We ran PBEsol on Sb 5-atom cluster supported on TiN(111) with a complete F layer occupying the next layer of N sites (most stable structure located, not reacted with the substrate) (remark: the same calculation in r2SCAN+rVV10 missed its lab check; an idealized termination) and found that its binding energy per atom against free atoms (positive if bound) is 2.48 eV and its energy to split into adsorbed clusters of 3 and 2 atoms is 2.66 eV.

When a 4-atom Rh cluster on hydroxylated monoclinic HfO2(-111), with 2.3 terminal OH and 2.3 bridging OH per nm² (lowest form found, unreacted with the surface) is calculated with HSE06+D3(BJ)//r²SCAN+rVV10 (remark: the same calculation in r2SCAN+rVV10 missed its lab check; rests on an intact structure that is metastable against reacting with the surface; the flat form isn't level), the binding energy per atom against free atoms (positive if bound) is 2.96 eV and the energy to split into adsorbed clusters of 2 and 2 atoms is 1.36 eV.

We ran rev-vdW-DF2 on a cluster of 2 Nb atoms on α-cristobalite SiO2(101) with 4.9 surface F per nm² (most stable structure located, not reacted with the substrate) (remark: the same calculation in r2SCAN+rVV10 missed its lab check; rests on an intact structure that is metastable against reacting with the surface; the program warned about an electronic state; a cluster changed between flat and heaped in this method; the flat form isn't level) and found that its binding energy per atom against free atoms (positive if bound) is 3.02 eV.

When monolayer MoTe2 with an adsorbed Sn_2 cluster (most stable structure located, not reacted with the substrate) is calculated with PBEsol (remark: the same calculation in r2SCAN+rVV10 missed its lab check; the program warned about an electronic state), the binding energy per atom against free atoms (positive if bound) is 2.17 eV.

We ran PBEsol on Sb_5 on bare Si(100)-p(2×2) with tilted (buckled) dimers (most stable structure located, not reacted with the substrate) (remark: the same calculation in r2SCAN+rVV10 missed its lab check) and found that its binding energy per atom against free atoms (positive if bound) is 3.56 eV and its energy to split into adsorbed clusters of 3 and 2 atoms is -0.61 eV.